Simulation summary

Within r2SCAN, cleavage through a sheet of P on Ir sites in the (111) plane of Ir (Fm-3m) (3.91 P per nm² or 1 per 4 primitive cells of the plane, neutral cell, cut between atomic planes 2.22 Å apart, with P on the relaxed surface after cleaving) is found to have a work function (of the face with P) of 5.16 eV.